Compound  Theory  Remark  Result
CoPt(001) grown on Mg3NF3(100)  r2SCAN+rVV10  this method failed a lab check: work of separation  work of separation (WoS) 1.37 J/m2
ZnSnAs2(100) grown on BaSnO3(100), coincidence cell 2  r2SCAN+rVV10  -  work of separation (WoS) 1.39 J/m2; closest atomic contact across the interface 1.98 Å; interface dipole Δ -0.112 eV
Lu(10-10) grown on Y3GaO6(110)  r2SCAN+rVV10  this method failed a lab check: work of separation  work of separation (WoS) 2.87 J/m2
Fm-3m Pt(100) on I4/m Nb4N5(001)  r2SCAN+rVV10  -  work of separation (WoS) 2.88 J/m2; closest atomic contact across the interface 2.05 Å; contact potential difference Φ(Pt) − Φ(Nb4N5) 2.75 eV